First-principles data

[SCAN] CdMgSSe [P3m1]: computed E_g = 1.80 eV
[LDA (VWN)] NiO [Fm-3m] (remark: not the ground state): average DOS within approximately ±0.4 eV of the Fermi level = 0.978 states/eV per atom, maximum spin magnetic moment on a single atom = 0.000 μB; vs experiment: ordered moment 1.81 μB (single crystal, for Ni, form factor extrapolated to Q = 0, neutron diffraction)
[DFT (LDA)] nickel telluride NiTe [R3̄m], 2D sheet, 1 layer: formation enthalpy = 0.09 eV atom⁻¹
[DFT-PBEsol] NbW [Cmme], (010) surface, 6.8 Å film: ⟨d_NN⟩ = 2.727 Å, film thickness measured between the outermost atomic centers = 4.592 Å, shortest interatomic distance = 2.686 Å
[r2SCAN+D3(BJ)-ATM] BiSb₃Te₆ [P1], neutral antisite Te on the Sb sublattice (site 1 of 3), 30-atom cell, from the pure elements (remark: doubtful: it includes the strain energy of another functional's geometry): energy of formation = 0.98 eV
[DFT (LDA)] Al-Ru compound AlRu, (110) thin film, about 8 Å thick, with Ti for the outermost Al: work function φ = 5.06 eV
[DFT-PBEsol] Na3Cu2F5 [I4/mmm], (110) surface, 7.1 Å film: ⟨d_NN⟩ = 2.053 Å, film thickness measured between the outermost atomic centers = 5.788 Å, shortest interatomic distance = 1.907 Å
[PBE+D3(BJ)] yttrium chloride YCl₃ [C2/m], 2D sheet, 1 layer: E_vac − E_VBM = 8.34 eV
[DFT-PBEsol] Al₅P₂As₃ [I4̄m2], (1 0 0) facet, 5.9 Å film: conduction band minimum below the vacuum level = 5.20 eV
[DFT-PBEsol] Ge₂PBr, neutral antisite P on the Br sublattice in a sheet, under +2% of biaxial strain in its plane, 32-atom cell: geometric thickness (center to center of the outermost atoms) = 8.377 Å, average displacement of first-nearest-neighbor atoms away from the defect site = -0.417 Å, displacement d_max of the most displaced host atom = 0.451 Å
[DFT-PBE] L10 CuNi [P4/mmm]: formation enthalpy = 0.07 eV atom⁻¹
[WC] Co-Cu compound CoCu₂ [I4/mmm], (1 0 0) facet, 6.1 Å film (remark: doubtful: it includes the strain energy of another functional's geometry): surface energy per unit area = 2.15 J/m^2
[DFT-PBEsol] tantalum niobium nitride Ta₄NbN₅ [P6̄m2] (remark: doubtful: the average over energy may be far from the value at the Fermi level itself, and can even change the other way): average DOS within approximately ±0.4 eV of the Fermi level = 0.075 states/eV per atom
[DFT-PBEsol] TiTaCN [R3m], (11-20) surface, 4.6 Å film: surface energy per unit area = 3.38 J/m^2
[DFT-PBEsol] MgCu2-type Fe₂Zr, Fe-site Co, 1 in 16: average DOS within approximately ±0.4 eV of the Fermi level = 0.944 states/eV per atom, electron spin polarization in an energy window around E_F = -18.75 %, cell spin magnetic moment = 23.81 μB, maximum spin magnetic moment on a single atom = 1.827 μB
[DFT (LDA)] NiAs-type CrSb [P63/mmc], (11-20) surface, 6.0 Å film: surface energy per unit area = 1.54 J/m^2
[DFT (r2SCAN)] hafnium tantalum niobium carbide HfTaNbC₃ [P3m1], (112̄0) facet, 6.4 Å film (remark: doubtful: it includes the strain energy of another functional's geometry): surface energy per unit area = 3.55 J/m^2
[DFT-PBE] Hg₂SSe [P3m1]: computed E_g = 0.00 eV
[hybrid DFT (HSE06)] indium gallium aluminum antimonide In₃GaAlSb₅ [Pm] (remark: doubtful: it includes the strain energy of another functional's geometry): formation energy referenced to the Cm phases of Ga₄AlSb₅ and In₄AlSb₅ = 7.211 meV atom⁻¹
[DFT (r2SCAN)] tin oxide SnO₂, (001) thin film, about 8 Å thick: conduction band minimum below the vacuum level = 5.72 eV
[DFT (r2SCAN)] InGaAl4As6 [P2], neutral As vacancy (next to 2 Al, 1 Ga and 1 In), 24-atom cell, from the pure elements (remark: doubtful): energy of formation = 3.62 eV
[optB88-vdW] indium gallium aluminum oxide InGaAl₂O₆ [Cm]: computed maximum gap around the Fermi energy = 2.845 eV, computed E_LUMO − E_HOMO = 2.845 eV
[MACE-MPA-0 (machine-learned potential)] Fe₂GeSi [Pmn2₁]: modulus of rigidity (Hill average) = 90.41 GPa, isotropic Young's modulus in the Voigt–Reuss–Hill (VRH) scheme = 222.4 GPa
[DFT-PBEsol] Rh-Co compound RhCo₂, (001) thin film, about 12 Å thick ({110} on the underlying cubic axes), with Fe for the outermost Co: computed E_g = 0.00 eV